{"formula": "amorphous GaZnO_x (Ga/Zn = 1/5)", "case": "Zn atom (neighbours O at 1.96, 1.97, 2.00 and 2.07 Å; nearest metal Zn at 2.67 Å; 2.36 Å from the defect) at interstitial H (charge +1; as a hydroxyl; nearest metals Zn at 2.4 Å, Zn at 2.4 Å, Zn at 2.5 Å, Zn at 2.5 Å and Zn at 2.7 Å)", "xc": "DFT-r2SCAN", "remark": "such values missed their lab check; a learned potential made the glass", "quadrupole coupling C_Q of ⁶⁷Zn [MHz]": -12.4, "field-gradient asymmetry η": 0.85}
{"formula": "cristobalite-like GeSe2", "sg": "I-42d, No. 122", "case": "Sn substitutional on Se", "xc": "DD-RSH-CAM", "distance from the Sn atom to its nearest neighbour, Se (charge +4) [Å]": 2.80, "displacement of the Sn atom from the lattice site (charge +4) [Å]": 1.56}
{"formula": "the transition state of the gas-phase ligand exchange Cu(iPr-amd) + SiH2Cl2 → CuH + SiHCl2N(C(CH3)(NCH(CH3)2))(CH(CH3)2)", "case": "singlet path; iPr-amd: N,N'-diisopropylacetamidinate", "xc": "ωB97X-D3(BJ)", "Si-N distance (forming bond) [Å]": 2.54, "Si-N Mayer bond order (forming bond)": 0.25}
{"formula": "C on N's site with added H near the interface of Al2O3 on GaN(0001)", "case": "6.1 Å into the GaN from interface 2, the N face, (000-1), of GaN against Al2O3", "xc": "DFT-HSE06", "remark": "one site in one model; not checked against measurements", "binding energy (positive if bound) relative to a free H atom (charge 0 before and after) [eV]": 3.37, "binding energy (positive if bound) relative to a free H atom (Fermi level at the VBM of GaN) [eV]": 3.24, "binding energy (positive if bound) relative to a free H atom (Fermi level at mid-gap of GaN) [eV]": 2.56, "binding energy (positive if bound) relative to a free H atom (Fermi level at the CBM of GaN) [eV]": 0.95}
{"formula": "HfZrO4 (hafnium zirconium oxide)", "sg": "Pc, No. 7", "case": "complex of an Y substitutional on Zr and H in an interstitial position, polar orthorhombic phase, Hf and Zr in alternate (001) planes, charge -1, spin 1/2, about C1 symmetry, nucleus: Zr with 7 O at 2.04 to 2.31 Å, 3.55 Å from the atom with the most spin", "xc": "DFT-HSE06", "remark": "hardly checked against measurements for such a metal; this charge is never the stable one; much of the isotropic part may be the PAW potential's error; the isotropic part is numerically unsure by about 3 MHz; the orbital term is left out, and may be large; the isotropic part lacks core polarization", "principal ⁹¹Zr hyperfine value (smallest in size) [MHz]": -9.20, "principal ⁹¹Zr hyperfine value (middle in size) [MHz]": -10.3, "principal ⁹¹Zr hyperfine value (largest in size) [MHz]": -11.9}
{"formula": "In-Ga-Zn oxide (amorphous, 1:1:2 metal atomic ratio)", "case": "O atom (neighbours In at 2.12 Å (which has 4 O), In at 2.16 Å (5 O), In at 2.32 Å (5 O), In at 2.40 Å (6 O); 2.87 Å from the defect) at an O vacancy with one H 4.3 Å away (charge 0; as H on metal; the missing O was bonded to 2 In and 2 Zn; the metals nearest to the vacant site are Zn at 1.9 Å, In at 2.1 Å, Zn at 2.2 Å, Zn at 2.6 Å and Zn at 3.2 Å)", "xc": "HSE06 on r2SCAN geometries", "remark": "not checked against measurements; a learned potential made the glass; it may ionize in a larger cell; this form is never the stable one in HSE06", "isotropic ¹⁷O hyperfine coupling [MHz]": -51.3, "principal ¹⁷O hyperfine value (smallest in size) [MHz]": -43.3, "principal ¹⁷O hyperfine value (middle in size) [MHz]": -43.4, "principal ¹⁷O hyperfine value (largest in size) [MHz]": -67.3}
{"formula": "(101)-oriented alpha-cristobalite SiO2 with 4.9 Q3 Si-OH surface sites per nm²", "case": "band of the Si-O stretch of OH bonded to Hf and Si (mixed with the torsion of OH bonded to Si; 2 modes per cell) at the reacting site before the step Hf-O-H* + InMe3 → Hf-O-InMe2* + CH4 (earlier: HfCl4 binds at O-H and loses Cl as HCl, then H2O replaces the grafted group's Cl with OH, releasing HCl (three times)), 1.6 nm² cell", "xc": "r2SCAN+rVV10", "mean length of the stretching bonds [Å]": 1.668, "Cartesian force constant between the bond's two atoms (along the bond) [eV/Å²]": 19.9, "share of the named motion in the band [%]": 47}
{"formula": "amorphous InGaZnO4 surface with OH at an areal density of 6.9 nm⁻²", "case": "N atom (in C6H19N3OTa; bonded to 2 C and Ta; one of 2 alike) of the adsorbed product of the step O-Ta(NMe2)4* + H2O → O-Ta(NMe2)3(OH)* + HNMe2 (earlier: Ta(NMe2)5 binds at O-H and loses NMe2 as HNMe2), coverage 0.86 per nm²", "xc": "PBEsol ΔSCF on r2SCAN+rVV10 geometries", "remark": "its lab check passed, but had no case like this; one small patch, and a learned potential made the glass; the surface is metastable, as it has a lower form; the product may have lower forms", "core-level N 1s binding energy (from the vacuum level of the adsorbate-free surface, calibrated to one measured line) [eV]": 402.80}
{"formula": "elementary step Ir(CH2CHCH2)3* → Ir(CH2CHCH2)2(CH2CCH2)* + H* on CH3C-covered Ir(111) with 5.0 preadsorbed CH3C per nm²", "case": "1.61 nm² cell", "xc": "rev-vdW-DF2", "remark": "this method puts whole depositions too far uphill", "reaction energy (each species adsorbed separately) [eV]": -1.96}
{"formula": "Al2O3 on In0.5Ga0.5As(001) (cation-term.)", "case": "In atom (bonded to 1 O at 2.10 Å and 2 As at 2.58 to 2.61 Å; 2.5 Å from the defect's centre; 0.7 Å into the In0.5Ga0.5As from the interface) at an O vacancy (charge +2; 0.8 Å into the amorphous Al2O3 from the interface) in a stack", "xc": "DFT-HSE06", "remark": "one small model of the interface; the alloy is an ordered stand-in; atoms move off their sites", "intrinsic-atomic-orbital (IAO) charge of In (ground state) [e]": 0.74}
{"formula": "HfSiO4", "sg": "I41/amd", "case": "Si on Hf's site next to Ti on Hf's site, charge +1, spin 1/2, about C1 symmetry, nucleus: O with 1 Si at 1.64 Å and 2 Hf at 2.14 to 2.24 Å, 2.54 Å from the atom with the most spin", "xc": "DD-PBE0 on HSE06 geometries", "isotropic ¹⁷O hyperfine coupling a [MHz]": -16.7, "axial ¹⁷O hyperfine coupling b (A∥ = a + 2b) [MHz]": -14.9, "net spin on the atom (in its Voronoi cell) [electrons]": 0.083}
{"formula": "bare β-Ga2O3(010)", "case": "surface O atom (bonded to 2 Ga, and to Al of the adsorbate; level with the adsorbate-free surface's top heavy atom) beside reacted AlEt3 (split into C4H10Al (on Ga and O) and C2H5 (on Ga)), coverage 0.73 per nm²", "xc": "r2SCAN+rVV10", "remark": "the surface is metastable, as it has a lower form; other products may be lower", "shortest bond length O-Ga [Å]": 1.90, "longest bond length O-Ga [Å]": 1.93, "bond length O-Al (to the adsorbate) [Å]": 1.76}
{"formula": "Hf2Si2O5N2 in the amorphous state", "case": "one Ar atom, at one cell's lowest site, centred 2.68 Å from the nearest atom of the undisturbed glass, closest contact Ar to O 2.84 Å", "xc": "r2SCAN on r2SCAN+rVV10 geometries", "remark": "not checked against measurements; a learned potential made the glass", "solution energy (from the free gas, negative if bound) [eV]": 0.36}
{"formula": "aqueous cleavage of the Ge-S bond of Ge(OH)3-SGeH3 (a cluster model of sulfur-passivated germanium) by H3PO4", "case": "3 further explicit waters, etchant at 1 mol/L, associative path", "xc": "LC-ωPBE-D3(BJ)/SMD//B3LYP-D4", "remark": "this method missed its lab check", "Gibbs energy of the reactant complex relative to the separated reactants (25 °C) [kJ/mol]": 19.6}
{"formula": "NbAl3", "sg": "I4/mmm", "case": "Cl migration by the interstitial mechanism", "xc": "DFT-r2SCAN", "remark": "not checked against measurements", "migration barrier for diffusion within the (001) plane (without zero-point energy) [eV]": 0.69, "migration barrier for diffusion within the (001) plane (with zero-point energy) [eV]": 0.67}
{"formula": "Dy2O3 (dysprosium oxide)", "sg": "Ia-3, No. 206", "case": "Cr substitutional on Dy, on the 8a site with 6 O neighbours at a mean 2.28 Å", "xc": "r2SCAN with HSE06 band edges", "remark": "less sure for a partly filled d or f shell; the carriers may be the host's own; a charge may not be stable; the host's gap may be too narrow; this method missed its lab check", "transition level above valence band (+3/+2) [eV]": 0.60, "transition level below conduction band (+3/+2) [eV]": 4.85}
{"formula": "reaction Si3H8* → SiH3SiHSiH3* + H* on Si-terminated MnP-type RhSi(011) (axes b < a < c) precovered with 12.6 Si per nm²", "case": "1.58 nm² cell", "xc": "r2SCAN+rVV10//rev-vdW-DF2", "remark": "not checked against measurements; the search may have missed a lower arrangement of the layer", "reaction energy (each species adsorbed separately) [eV]": -1.05}
{"formula": "a single Zr adatom on monolayer WS2", "xc": "r2SCAN+rVV10", "remark": "this method missed its lab check on metal adatoms; the adatom is metastable, as it's lower once it enters or rearranges the surface", "adsorption energy from the free atom (negative if bound) [eV]": -2.210}
{"formula": "gas-phase dissociation YH(NMe2)2⁺ → Y(NMe2)2⁺ + H", "xc": "ωB97M-V//ωB97X-D3(BJ)", "remark": "not checked against measurements", "dissociation energy at 0 K [eV]": 1.05}
{"formula": "a shorted capacitor of tetragonal (P4mm) BaTiO3 (001) on SrO-ended SrRuO3(001) and under Pd(001)", "case": "17 cation planes thick, ending in TiO2, cubic perovskite SrRuO3 and fcc Pd strained to fit the film, abrupt single-domain model, polarized away from the top interface, reached by spontaneous reversal from the opposite polarity, planes counted from the interface that the polarization points away from", "xc": "r2SCAN+rVV10", "remark": "not checked against measurements", "density of states at the Fermi level in cation plane 7 [per eV per cation]": 2.6e-05, "density of states at the Fermi level in cation plane 8 [per eV per cation]": 3.2e-07, "density of states at the Fermi level in cation plane 9 [per eV per cation]": 4.3e-06, "density of states at the Fermi level in cation plane 10 [per eV per cation]": 1.5e-07, "density of states at the Fermi level in cation plane 11 [per eV per cation]": 2.5e-05, "density of states at the Fermi level in cation plane 12 [per eV per cation]": 1.7e-06}
{"formula": "W2C (tungsten carbide)", "sg": "P-31m, No. 162", "case": "F bound to the W vacancy", "xc": "PBEsol on rescaled r2SCAN geometries", "remark": "not checked against measurements", "log10 of the vacancies per host atom needed to trap half of the F (100 °C)": -28.3, "log10 of the vacancies per host atom needed to trap half of the F (400 °C)": -15.7, "log10 of the vacancies per host atom needed to trap half of the F (800 °C)": -9.9}
{"formula": "V2AlC (vanadium aluminum carbide)", "sg": "P6_3/mmc, No. 194", "case": "B bound to the Al vacancy, B next to 6 V and 6 Al", "xc": "DFT-r2SCAN", "remark": "rough, from a coarse k-mesh", "relaxation volume [Å³]": -7.2}
{"formula": "monoclinic HfO2", "case": "complex of a S substitutional on O and a S substitutional on O, charge +1, spin 1/2, on the O site with 3 Hf at a mean 2.08 Å and the O site with 3 Hf at a mean 2.08 Å, about C1 symmetry, nucleus: O with 4 Hf at 2.14 to 2.26 Å, 2.97 Å from the atom with the most spin", "xc": "DD-PBE0 on HSE06 geometries", "remark": "this charge is never the stable one; the sign means little, as η is near 1", "quadrupole coupling eQVzz/h of ¹⁷O [MHz]": -0.64}
{"formula": "luzonite Ga3AlAs4", "sg": "P-43m", "case": "Cd on Ga's site, an ordered alloy", "xc": "r2SCAN with HSE06 band edges + a hydrogenic model with r2SCAN's band mass", "remark": "this method missed its lab check", "transition level above valence band (0/-1) [eV]": 0.04, "transition level below conduction band (0/-1) [eV]": 1.63}
{"formula": "non-polar orthorhombic (Pbcn) Hf0.5Zr0.5O2 with Si on 3.12% of the cation sites and Ce on 3.12% of the cation sites", "case": "stress-free, one quasi-random Hf15Zr15SiCeO64 cell", "xc": "DFT-PBEsol", "remark": "not checked against measurements", "energy relative to the polar Pca21 phase [meV per formula unit]": 71.1}
{"formula": "Ir-Al compound IrAl", "sg": "Pm-3m, No. 221", "case": "vacancy-assisted Cu migration, on Al's site, paired with a vacancy of Al", "xc": "optB86b-vdW on r2SCAN geometries", "remark": "not checked against measurements; an upper bound; activation energies built on it missed their lab check", "migration barrier (in all three dimensions) [eV]": 2.23, "top of the highest hop in which the guest moves (above the lowest guest-vacancy pair) [eV]": 2.17}
{"formula": "a shorted capacitor of polar (Pca21) Hf0.5Zr0.5O2 (001) between Mo-ended MoN(0001) electrodes", "case": "8 cation planes thick, ordered alloy, NiAs-type MoN strained to fit the film, abrupt single-domain model, polarization counted from cubic fluorite", "xc": "RPBE on r2SCAN+rVV10 geometries", "remark": "not checked against measurements; the electrode is strained by up to 8.1%", "out-of-plane electric field in the film (negative if it opposes the polarization) [MV/cm]": 5.3}
{"formula": "OH on a fluorinated rutile GeO2(110) slab with 5.6 terminal and 5.6 bridging F per square nanometre", "case": "coverage 0.93 per nm², intact", "xc": "r2SCAN+rVV10", "net Bader charge on the adsorbate [e]": 0.02, "vacuum level shift on adsorption [eV]": 0.12, "magnitude of the adsorbate's Hirshfeld spin moment [μB]": 0.99}
{"formula": "RuCp2 adsorbed on Ge(110), with one H on each top Ge atom", "case": "coverage 0.74 per nm², intact", "xc": "HSE06-D3//r2SCAN+rVV10", "remark": "not checked against measurements", "adsorption energy (negative if bound) [eV]": -0.52}
{"formula": "amorphous SiO2 on single-layer MoS2", "case": "Mo atom (bonded to 5 S at 2.35 to 2.39 Å; 2.4 Å from the defect's centre; 3.0 Å into the monolayer MoS2 from the other interface) at an S vacancy (charge -1; spin moment 1 μB; 1.5 Å into the monolayer MoS2 from the interface) in a stack", "xc": "HSE06 ΔSCF on HSE06+D3(BJ) geometries", "remark": "atoms' shifts narrowly missed their lab check; one small model of the interface; the mean of any spin-split line; includes a wider rearrangement of the stack; atoms move off their sites", "core-level Mo 3d binding-energy shift (relative to the mean line inside the monolayer MoS2 without the defect) [eV]": -0.81}
{"formula": "N2H4* → 2 NH2* step on Mo(110) bearing an adlayer of 2.9 (CH3)3CN/nm²", "case": "1.75 nm² cell", "xc": "optB88-vdW//rev-vdW-DF2", "remark": "the same calculation in rev-vdW-DF2 missed its lab check on clean surfaces' barriers; any barrier to entering the layer is left out", "energy of the transition state relative to the gas-phase reactant [eV]": -0.86}
{"formula": "scandium-doped HfO2 in the polar Pca2_1 phase, Sc on 6.25% of cation sites with compensating V_O on 1.56% of O sites", "case": "(111) film at 0% biaxial strain, one quasi-random Hf30Sc2O63 cell, uniform polarization reversal through the tetragonal structure", "xc": "DFT-PBEsol", "remark": "the same calculation in r2SCAN+rVV10 missed its lab check; real films switch at far lower fields", "intrinsic coercive field from the path's steepest slope (forward) [MV/cm]": 15.7, "intrinsic coercive field from the path's steepest slope (backward) [MV/cm]": 14.7}